Calculated properties

Formula  System  Theory  Remark  Potential energy referenced to the undisturbed surface and a distant projectile [eV]
free sheet of graphene  one impact of a neutral 25 eV Ar atom, incident along the normal, aimed at a point 0.1 Å from the highest C atom, on a line that passes 0.10 Å from C at the top and 1.36 Å from C at the top, slab at 0 K, at the moment of the greatest force on the projectile  DFT-r2SCAN  not checked against measurements; one trajectory, not a mean  12.49
a-SiO<sub>2</sub> bearing 4.1 Si–CH<sub>3</sub> groups per nm²  one impact of a neutral 25 eV Xe atom, incident along the normal, aimed at a point 0.1 Å from the highest Si atom, on a line that passes 1.28 Å from H 1.7 Å above the top and 1.40 Å from C 0.8 Å above the top, slab at 0 K, at the moment of the greatest force on the projectile  r2SCAN+rVV10 on r2SCAN geometries  not checked against measurements; one trajectory, not a mean; a learned potential made the glass  10.12
Br/Si(100)-(2×1) (two Br per dimer, one on each atom)  one impact of a neutral 5 eV F atom, normal-incidence trajectory, lateral offset 0.93 Å from Br (2.1 Å above top) and 0.70 Å from Si (at top), T = 0 K, evaluated when the force on the projectile is greatest  RPBE on r2SCAN geometries  not checked against measurements; one trajectory, not a mean  2.50
amorphous Al<sub>2</sub>O<sub>3</sub> bearing F, in a rearranged configuration  one impact of a neutral 50 eV Ar atom, polar angle 0°, aim 0.1 Å from highest Al, trajectory clearing F at 1.3 Å above the top by 0.84 Å and Al at the top by 0.10 Å, T<sub>slab</sub> = 0 K, at F<sub>max</sub> on the projectile  PBEsol on r2SCAN geometries  not checked against measurements; one trajectory, not a mean; a learned potential made the glass  11.24
reconstructed clean β-Si<sub>3</sub>N<sub>4</sub>(0001)  one impact of a neutral 15 eV Ar atom, normal-incidence trajectory aimed 0.1 Å off the highest atom (N), 0.10 Å from N at the top and 1.47 Å from Si at depth 0.6 Å below the top, slab at 0 K, at the moment the force on the projectile is greatest  PBEsol on r2SCAN geometries  not checked against measurements; one trajectory, not a mean  5.48
single layer of WSe<sub>2</sub>  one impact of a neutral 15 eV Ar atom, incident along the normal, aimed at a point 0.1 Å from the highest W atom, on a line that passes 1.84 Å from Se at the top and 1.87 Å from Se at the top, slab at 0 K, at the moment of the greatest force on the projectile  DFT-r2SCAN  not checked against measurements; one trajectory, not a mean  11.22
bare W(100)  one impact of a neutral 25 eV He atom, incident along the normal, on a line that passes 1.16 Å from W at the top and 1.63 Å from W at the top, slab at 0 K, at the moment of the greatest force on the projectile  r2SCAN+rVV10 on r2SCAN geometries  not checked against measurements; one trajectory, not a mean  22.15
bare Cu(111)  one impact of a neutral 25 eV F atom, incident along the normal, on a line that passes 0.71 Å from Cu at the top and 1.90 Å from Cu at the top, slab at 0 K, at the moment of the greatest force on the projectile  DFT-r2SCAN  not checked against measurements; one trajectory, not a mean  11.19
bare (100)-oriented TiN surface  one impact of a neutral 50 eV Ar atom, normal-incidence trajectory aimed 0.1 Å off the highest atom (N), 0.10 Å from N at the top and 0.10 Å from Ti at depth 2.2 Å below the top, slab at 0 K, at the moment the force on the projectile is greatest  PBEsol on r2SCAN geometries  not checked against measurements; one trajectory, not a mean  18.99
clean (-111) surface of monoclinic HfO<sub>2</sub>  one impact of a neutral 5 eV H atom, normal incidence, impact line 0.80 Å from an O atom 1.2 Å below the top and 1.59 Å from a Hf atom 1.2 Å below the top, slab at 0 K, at peak force on the projectile  PBEsol on r2SCAN geometries  not checked against measurements; one trajectory, not a mean  3.73
Si0.5Ge0.5(100)-(2×1), with one Cl on each dimer atom  one impact of a neutral 25 eV Ar atom, incident along the normal, aimed at a point 0.1 Å from the highest Si atom, on a line that passes 0.64 Å from Cl 1.9 Å above the top and 0.10 Å from Si at the top, slab at 0 K, at the moment of the greatest force on the projectile  DFT-r2SCAN  not checked against measurements; one trajectory, not a mean  11.57
clean Pt(111) surface  one impact of a neutral 4 eV Xe atom, polar angle of incidence 45°, impact parameters of 0.89 Å and 1.11 Å with respect to two first-layer Pt atoms, surface temperature 0 K, evaluated when the force on the projectile peaks  PBEsol on r2SCAN geometries  not checked against measurements; one trajectory, not a mean  1.49